{"formula": "clean Cu(111)", "case": "reaction Cu(hfac)2 → Cu(hfac)* + hfac* (Cu(hfac)2 = bis(hexafluoroacetylacetonato)copper), supercell area 1.48 nm², p_gas = 10 Pa", "xc": "transition-state theory on rev-vdW-DF2//r²SCAN+rVV10", "remark": "this method missed its lab check on sticking probabilities; a lower, reacted state exists", "log10 of the reverse rate constant in s⁻¹ at 250 °C": 9.8}
{"formula": "vacuum-separated ZrO2 (100) slab containing 6 cation planes and constructed from the nonpolar orthorhombic structure (space group Pbcn)", "case": "+1.5% biaxially strained bare slab, indexed to a 5.0 × 5.6 × 5.2 Å cell", "xc": "one-shot HSE06 on r²SCAN+rVV10 orbitals and geometries", "remark": "not checked against measurements; the Pbcn crystal isn't quite a minimum; the k-mesh can miss a band edge", "mean electron affinity χ of the two faces, referenced to the bulk conduction band minimum [eV]": 2.33}
{"formula": "isolated system of one neutral strontium atom and one neutral molybdenum atom", "case": "lowest-lying state found, central collision (b = 0), energy in the centre-of-mass frame", "xc": "scalar-relativistic CCSD(T)", "remark": "not checked against measurements; less sure, as one determinant describes the pair poorly", "minimum approach distance at an energy of 1 eV [Å]": 2.445, "minimum approach distance at an energy of 3 eV [Å]": 2.019}
{"formula": "monoclinic HfO2", "sg": "#14", "case": "Cr_Hf, charge 0, spin 1, about C1 symmetry, nucleus: Hf with 7 O at 2.05 to 2.26 Å, 3.28 Å from the atom with the most spin", "xc": "r²SCAN on HSE06 geometries", "atomic spin population (Voronoi partitioning) [electrons]": 0.005}
{"formula": "O_i in low-density a-InGaZnO4 (ρ = 5.24 g/cm³)", "case": "at a site where it rests at charge 0 as a peroxide ion, with O bonded to Ga at 1.93 Å, Zn at 2.25 Å, In at 2.48 Å, and O bonded to Zn at 2.11 Å, In at 2.15 Å, Zn at 2.38 Å, Fermi level at the conduction band minimum, against ½O2", "xc": "HSE06 (relaxed in HSE06)", "remark": "a learned potential made the glass; not checked against measurements, and a related check on crystals missed; one site in one model", "formation energy in charge state 0 [eV]": 0.73, "formation energy in charge state -2 [eV]": -1.66}
{"formula": "the gas-phase dissociative electron attachment e⁻ + ZnMe2(SMe2) → ZnMe(SMe2) + CH3⁻", "xc": "B2GP-PLYP-D3(BJ)//ωB97X-D3(BJ)", "remark": "not checked against measurements", "thermodynamic threshold (T = 0 K) [eV]": 3.15}
{"formula": "an isolated pair of neutral Al and Zn atoms", "case": "lowest electronic state found, head-on collision, by centre-of-mass energy", "xc": "scalar-relativistic r²SCAN", "remark": "not checked against measurements", "minimum approach distance at an energy of 1 eV [Å]": 1.951, "minimum approach distance at an energy of 3 eV [Å]": 1.756, "minimum approach distance at an energy of 10 eV [Å]": 1.456, "minimum approach distance at an energy of 30 eV [Å]": 1.162, "minimum approach distance at an energy of 100 eV [Å]": 0.890, "minimum approach distance at an energy of 300 eV [Å]": 0.679}
{"formula": "Si–H bond scission by NH3(aq) in the Si(SiH3)3–H cluster model of Si", "case": "direct reaction in 1 M etchant without forming an adduct, 3 extra explicit solvent waters", "xc": "LC-ωPBE-D3(BJ)/SMD//B3LYP-D4", "remark": "this method missed its lab check", "ΔG(separated reactants → reactant complex) at 25 °C [kJ mol⁻¹]": 30.6, "Gibbs free energy change from the isolated reactants to the first transition state, where the silicon–nitrogen bond forms and the silicon–hydrogen bond breaks, at 25 °C [kJ mol⁻¹]": 159.7, "Gibbs free energy of the intermediate (bond cleaved, new group on the central atom) relative to the separated reactants at 25 °C [kJ mol⁻¹]": 155.4, "Gibbs free energy of the product complex relative to the separated reactants at 25 °C [kJ mol⁻¹]": 25.0}
{"formula": "amorphous indium gallium zinc oxide with an atomic ratio of In:Ga:Zn = 5:1:3", "case": "O atom (bonded to 1 In and 3 Zn; 3.04 Å from the defect) at an O vacancy (charge 0; the missing O was bonded to 2 In, 1 Ga and 1 Zn; nearest metals Ga at 1.8 Å, In at 2.1 Å, In at 2.1 Å, Zn at 2.5 Å and Ga at 3.5 Å)", "xc": "r2SCAN", "remark": "such values missed their lab check; a learned potential made the glass", "C_Q(¹⁷O) [MHz]": -1.74, "asymmetry η_Q of the quadrupole coupling tensor": 0.88}
{"formula": "wurtzite ZnO with Be on 8.33% of the cation sites", "case": "(0001) film at -1% biaxial strain, one quasi-random Zn44Be4O48 cell, single domain", "xc": "r²SCAN+rVV10", "e33 (clamped-ion) [C/m2]": -0.70, "piezoelectric tensor component e33, internal-displacement contribution [C/m2]": 1.86, "elastic constant C33 without internal-strain relaxation [GPa]": 343}
{"formula": "dissociation of adsorbed SiBr4 into SiBr3* and Br* on Si-terminated NbSi2(10-12)", "xc": "RPBE//rev-vdW-DF2", "apparent activation barrier, referenced to the gas-phase reactant [eV]": 0.82}
{"formula": "reaction Si2* → 2 Si* on Ni/Si-terminated NiSi(111)", "xc": "harmonic transition-state theory on optB88-vdW//rev-vdW-DF2", "remark": "the same calculation in rev-vdW-DF2 missed its lab check on barriers; an adsorbate's atoms are at most weakly bonded to each other; the barrier may be far too high, as the path may not begin at the reactant's lowest pose", "log10 k_fwd (s⁻¹) at 200 °C": 5.6, "log10 k_fwd (s⁻¹) at 300 °C": 6.8, "log10 k_fwd (s⁻¹) at 400 °C": 7.6}
{"formula": "rock salt Ga0.75Sc0.25N with Y on 4.17% of the cation sites", "case": "stress-free, one quasi-random Ga34Sc12Y2N48 cell", "xc": "PBEsol", "remark": "not checked against measurements", "unit-cell parameter a [Å]": 4.325}
{"formula": "anatase TiO2 co-doped with 2 Sc and 1 Mo on Ti sites per 16 formula units", "case": "space group P-4m2, lowest-energy configuration sampled, fully relaxed at zero pressure, a ≤ b in the parent anatase frame", "xc": "PBEsol on r²SCAN+rVV10 geometries", "remark": "not checked against measurements", "average Born effective charge of Ti along the a axis [e]": 6.48, "mean titanium dynamical effective charge along the b axis [e]": 6.48, "average Born effective charge of Ti along the c axis [e]": 5.52, "average Born effective charge of Sc along the a axis [e]": 4.75, "mean scandium dynamical effective charge along the b axis [e]": 4.75, "average Born effective charge of Sc along the c axis [e]": 4.31}
{"formula": "amorphous Ga2O3", "case": "O atom (of a hydroxyl; neighbours Ga at 1.88 Å (which has 4 O), Ga at 2.08 Å (5 O); H at 0.977 Å; 0.98 Å from the defect) at interstitial H (charge +1; as a hydroxyl; nearest metals Ga at 2.4 Å, Ga at 2.5 Å, Ga at 2.5 Å, Ga at 2.7 Å and Ga at 2.8 Å)", "xc": "HSE06 ΔSCF on r²SCAN geometries", "remark": "a learned potential made the glass; without the cell's charged background, about 0.2 eV higher per unit of positive charge", "O 1s core-level shift (CLS) from the mean O binding energy in the pristine film [eV]": 0.89}
{"formula": "neutral Al atom interacting with a second neutral Al atom in vacuum", "case": "lowest-lying state found, central collision (b = 0), energy in the centre-of-mass frame", "xc": "scalar-relativistic Hartree-Fock", "remark": "not checked against measurements", "minimum approach distance at an energy of 1000 eV [Å]": 0.3674, "minimum approach distance at an energy of 3000 eV [Å]": 0.2259}